Calculated properties

crystal; case; theory; remark; result
low-density amorphous InGaZnO4 (4.75 g/cm³); O atom (neighbours Zn at 1.89 Å (which has 4 O), Zn at 2.01 Å (4 O), In at 2.07 Å (5 O)), sample 7, generated by quenching, no defect introduced, smeared by 1 eV, energy axis anchored to the peak position measured for ZnO; r²SCAN with half a core hole; "not checked against measurements; a learned potential made the glass"; "O K-edge XANES peak height (absolute cross section, peak 1 of 2) 1.07 Mb; absolute height of the 2nd of 2 peaks in the oxygen K-edge absorption spectrum 0.69 Mb"
amorphous In-Ga-Zn oxide (In:Ga:Zn = 1:4:1); O atom (neighbours Ga at 1.83 Å (which has 5 O), Ga at 1.85 Å (5 O), In at 2.35 Å (7 O)), defect-free, quenched sample 5, 1 eV broadening, energy scale calibrated to ZnO's measured peak; r²SCAN with a full core hole; "not checked against measurements; a learned potential made the glass"; "O K-edge XANES peak height (absolute cross section, peak 1 of 4) 0.90 Mb; absolute height of the 2nd of 4 peaks in the oxygen K-edge absorption spectrum 0.99 Mb; O K-edge NEXAFS cross section at the 3rd of 4 maxima 0.89 Mb; photoabsorption cross-section σ at O K-edge peak 4 of 4 0.38 Mb"